Simulation summary

Q: What does r2SCAN give for Mg4NiGa in C2/c?
A: The distance between nearest nickel atoms is 2.55 Å, the closest Mg–Ni contact distance is 2.56 Å and the closest Mg–Ga contact distance is 2.83 Å.

Task: estimate the r2SCAN result for LaScHfIr2 in I-4m2.
Answer: distance between nearest iridium atoms 2.66 Å, closest Hf–Ir contact distance 2.69 Å, closest Sc–Ir contact distance 2.69 Å and closest La–Ir contact distance 3.38 Å

Task: estimate the r2SCAN result for orthorhombic LaHfNi₁₀ in Pmmm, #47.
Answer: distance between nearest nickel atoms 2.33 Å, closest Hf–Ni contact distance 2.66 Å and closest La–Ni contact distance 2.85 Å

Task: estimate the r2SCAN result for cubic V₃Mo₅ in Im3̄m, #229.
Answer: distance between nearest molybdenum atoms 2.67 Å and closest V–Mo contact distance 2.67 Å

Task: estimate the r²SCAN+rVV10 result for C5H10N10O2 in P-1.
Answer: closest H–N contact distance 1.03 Å, closest C–H contact distance 1.09 Å, distance between nearest nitrogen atoms 1.13 Å, closest C–N contact distance 1.17 Å and closest O–N contact distance 1.24 Å

Task: estimate the r2SCAN result for rhombohedral Ba₂CuReO₆ in R3̄m, #166.
Answer: closest Re–O contact distance 1.89 Å, closest Cu–O contact distance 1.94 Å and closest Ba–O contact distance 2.79 Å

Q: What does r2SCAN give for orthorhombic BaRhPuS₃ in Cmcm, #63?
A: The closest Rh–S contact distance is 2.35 Å, the closest Pu–S contact distance is 2.71 Å and the closest Ba–S contact distance is 3.13 Å.

Q: What does r2SCAN give for tetragonal Y₃ScZn₂ in P4/mmm, #123?
A: The closest Y–Zn contact distance is 3.08 Å and the closest Y–Sc contact distance is 3.46 Å.

Q: What does r2SCAN give for Ba2Pt4Zn3Ge in P-4m2?
A: The closest Pt–Ge contact distance is 2.55 Å, the closest Pt–Zn contact distance is 2.55 Å and the closest Ba–Pt contact distance is 3.36 Å.

Task: estimate the r2SCAN result for monoclinic Ag₆Sn₅ in C2/c, #15.
Answer: distance between nearest silver atoms 2.80 Å and closest Ag–Sn contact distance 2.86 Å

Task: estimate the r²SCAN+U+rVV10 result for hexagonal RbMnCl3 in P63/mmc.
Answer: closest Mn–Cl contact distance 2.50 Å and closest Rb–Cl contact distance 3.56 Å

Task: estimate the r2SCAN result for Ti6ZnSb in P-6m2.
Answer: distance between nearest titanium atoms 2.86 Å, closest Ti–Zn contact distance 2.87 Å and closest Ti–Sb contact distance 2.88 Å